## InCuSeS (space group Cc)
PET-OMat-S (machine-learned potential) results
average volume per atom: 23.5 Å3/atom

## Co3ZrTi2 (space group P4/mmm)
PBEsol+SOC results
density of states within about 0.2 eV of the Fermi energy: 0.885 states/eV per atom

## VC (space group P-6m2)
PET-OMat-S (machine-learned potential) results
G_H: 163.5 GPa
polycrystalline Young's modulus (Hill): 416.7 GPa
second-order elastic constant C11: 515.1 GPa
second-order elastic constant C12: 154.1 GPa
second-order elastic constant C13: 184.5 GPa
second-order elastic constant C33: 733.7 GPa
lab value: VC (B1, Fm-3m): Young's modulus = 434 GPa; VC (Fm-3m): shear modulus = 157 GPa (298 K)

## ZrBaSe3 (space group I4/mcm)
r²SCAN+rVV10 results
theoretical electronic band gap: 0.96 eV

## Co5In2Ni (space group R3m), +2% biaxial strain in the (10-10) plane
N12 results
density of states within about 0.2 eV of the Fermi energy: 1.127 states/eV per atom
spin polarization around the Fermi energy: -66.08 %
max. atomic spin moment m_s: 1.735 Bohr magnetons

## VGaF3 (space group Pm-3m), +2% biaxial strain in the (001) plane
hybrid DFT (HSE06) results
net spin moment: 0.00 Bohr magnetons per atom

## ordered Sr2CaSn0.5Ge0.5S4 (space group C2/m)
DFT (r2SCAN) results
crystallographic density D_x: 3.599 g cm⁻³
mean nearest-neighbour distance: 2.901 angstrom
a: 14.35 angstrom
lattice parameter b: 8.310 angstrom
unit cell dimension c: 8.304 angstrom
angle between the a and c axes of the conventional cell: 125.0 °

## ordered BaSn0.25Ge0.75O3 (space group P1), biaxially strained by +2% in the (001) plane
DFT (r2SCAN) results
m_h* (harmonic average over directions): 3.119 m0
average in-plane stress (tensile positive): 1.997 GPa

## Pt6NiMn (space group I4/mmm)
DFT (r2SCAN) results
E_form: -0.27 eV atom⁻¹

## Hf2LaKO6 (space group Amm2)
TPSS results
electron effective mass m*: 0.60 m0

## La2NiO4 (space group Cmce)
SOGGA results
net spin moment: 0.18 Bohr magnetons per atom

## MoTa4Si3C8 (space group P3m1)
DFT (r2SCAN) results
density of states within about 0.4 eV of the Fermi energy: 0.401 states/eV per atom